r2SCAN gives Pd₁₀MoV [C2/m, No. 12] a mean atomic volume of 14.9 Å³ per atom. MACE-MPA-0 (machine-learned potential) gives NbPbNO₂ [P4/mmm, No. 123] (under 3 GPa) a mean atomic volume of 13.7 Å³ per atom.